Computed values

According to HSE06, Sr₂InAs₂(100) surface [Cmc2₁, No. 36] (6.5 Å film) (remark: doubtful: this k-mesh is coarse for a metal) has a work function of 3.27 eV.
At the r2SCAN level, FePt₂Ni₂(112̄0) surface [R3m, No. 160] (8.0 Å film) shows a mean distance to the nearest neighbour of 2.492 Å, a distance between the film's outermost nuclei of 6.690 Å and a shortest distance between two atoms of 2.334 Å.
At the PBEsol level, Sr5TaSb3O15 [P3m1] shows a calculated band gap of 1.22 eV.
At the PBEsol level, CuGe₂P₃ [Imm2, No. 44] shows a bulk modulus of 89 GPa. When CuGe2P3 (E1, F-43m) is measured, the bulk modulus is 86.7 GPa.
According to optB88-vdW, a neutral N interstitial in Sr2Cu4GeAs3 [P-4m2] (30-atom cell, from the pure elements) (remark: doubtful: it includes the strain energy of another functional's geometry) has a formation energy of 0.85 eV.
At the r2SCAN level, Hᵢ⁰ in ScAgH₄Cr₂O₁₀ [P1̄, No. 2] (36-atom cell) (remark: doubtful: differences from other cells or methods may come from unequal k-meshes, smearings or other settings) shows a largest spin moment on one atom of 0.804 μB.
According to PBEsol, CeTeCl(100) surface [P4/nmm, No. 129] (4.4 Å film) has an ionization potential of 4.46 eV.
At the PBEsol level, Zr2Pd9Zn [P4/mmm] shows a density of states within about 0.4 eV of the Fermi level of 0.514 states/eV per atom.
According to LDA, CdHg₄SeTe₄(010) surface [Imm2, No. 44] (9.1 Å film) has an ionization potential of 5.20 eV.
According to optB88-vdW, W_Mo (site 2 of 4) in Mo₂Ru₃Co₂ [P3m1, No. 156] (25% W) has a density of states within about 0.4 eV of the Fermi level of 1.071 states/eV per atom, a spin polarisation near the Fermi level of -6.59 %, a net spin moment of the cell of 3.748 μB and a largest spin moment on one atom of 1.431 μB.
According to PBEsol, Ag₃ZnIn₈(111) surface [Pm3̄m, No. 221] (11.3 Å film) has a surface energy of 0.63 J/m².
At the r2SCAN level, a neutral Al vacancy (site 1 of 6) in GaAl6P3As4 [Imm2] (28-atom cell, from the pure elements) shows a formation energy of 4.51 eV.
According to optB86b-vdW, V_Ni⁰ (next to 8 Al, 1 Ir and 5 Ni) in IrPt₂Ni₃Al₆ [P4mm, No. 99] (48-atom cell, from the pure elements) (remark: doubtful: it includes the strain energy of another functional's geometry) has a formation energy of 1.02 eV.
According to LDA+U, LiNi₂IO₆ [R3, No. 146] has a largest spin moment on one atom of 1.704 μB.
At the SevenNet-l3i5 (machine-learned potential) level, TiPdIn(101̄0) surface [P6̄2m, No. 189] (17.6 Å film) shows a surface energy of 1.13 J/m².
According to r2SCAN, Ge substituting for Sn in Mg6GaSn [P4/mmm] (1 in 8) has a substitution energy of 0.24 eV.